| Crystal | Space group | Method | ρ(300 K) for 8 nm × 8 nm wire from r2SCAN [μΩ·cm] |
|---|---|---|---|
| Y5CdTe4 | I4/m | DFT-r2SCAN | 86.6 |
| AuPd | I4₁/amd | DFT-r2SCAN | 29.1 |
| ordered Hf₀.₇₅Zr₀.₂₅N | Pm3̄m | DFT-r2SCAN | 21.4 |
| NTiV | P4/nmm | DFT-r2SCAN | 24.3 |
| Ca2ZrN2 | P-3m1 | DFT-r2SCAN | 21.7 |
| Ag₂BaZn₃ | P6/mmm | DFT-r2SCAN | 27.4 |
| IrSm₄Tl | F4̄3m | DFT-r2SCAN | 270.9 |
| Al₃Mg₂Zn | P6₃/mmc | DFT-r2SCAN | 18.7 |
| MoGeSi | P4/nmm | DFT-r2SCAN | 34.7 |
| C₃Hf₂Nb₂ | R3̄m | DFT-r2SCAN | 40.2 |
| hexagonal close-packed Mg | - | DFT-r2SCAN | 13.5 |
| Hf3Te2 | I4/mmm | DFT-r2SCAN | 60.5 |
| Sc5SbTe4 | R-3m | DFT-r2SCAN | 65.7 |
| P₃Pd | Im3̄ | DFT-r2SCAN | 121.7 |
| V2Ru2Ge | I4/mmm | DFT-r2SCAN | 37.9 |
| NSn₃Zr₅ | P6₃/mcm | DFT-r2SCAN | 62.4 |